{"compound": "amorphous Ru35Ti65 (a-Ru35Ti65)", "system": "liquid-quenched", "method": "DFT (PBEsol)", "remark": "one sample is partly crystalline; a learned potential made the glass", "typical distance from Ru to the nearest Ru [Å]": 2.80, "typical distance from Ru to the nearest Ti [Å]": 2.45, "typical distance from Ti to the nearest Ti [Å]": 2.74}